Computed values

SevenNet-0 (machine-learned potential) gives HfGeSi2O8 [Pmmm] a mean atomic volume of 9.7 A^3/atom.
rev-vdW-DF2 predicts that GeBi2Sb2Te7 [#164] has a ΔEf of -0.16 eV per atom.
PBE gives a nanosheet of HfSnSe4 (uniaxial Δa/a0 = +1%, with a the shortest lattice vector) a density of states within about 0.2 eV of the Fermi energy of 0.203 states/eV per atom and a uniaxial membrane stress (negative in compression) of 0.480 N/m.
PBEsol predicts that Li4Na2HgPb [P4/mmm] (+1.6% biaxial strain in the (001) plane) has a density of states within about 0.2 eV of the Fermi energy of 0.417 states/eV per atom, a strain energy per atom of 1.108 meV atom⁻¹ and an average of the two in-plane principal stresses (tension taken as positive) of 0.652 GPa.